First-principles data

PBEsol on HSE06 geometries predicts that a K_Ga center in β-Ga2O3 (C2/m) (charge -1, spin 1/2, on the Ga site with 6 O at a mean 2.00 Å, about C1 symmetry, nucleus: Ga with 6 O at 1.95 to 2.08 Å, 2.08 Å from the atom with the most spin) (remark: this charge is never the stable one; the isotropic part lacks core polarization) has an isotropic ⁶⁹Ga hyperfine coupling a of -32.6 MHz and an axial ⁶⁹Ga hyperfine coupling b (A∥ = a + 2b) of -0.36 MHz. PBEsol on HSE06 geometries gives an Au_Ga center in wurtzite GaN (charge 0, spin 1, about Cs symmetry, nucleus: Ga with 4 N at 1.93 to 1.95 Å, 3.32 Å from the atom with the most spin, mean of 2 alike) (remark: the ground state is unsure; the isotropic part lacks core polarization) an isotropic ⁶⁹Ga hyperfine coupling a of -22.6 MHz and an axial ⁶⁹Ga hyperfine coupling b (A∥ = a + 2b) of -0.82 MHz.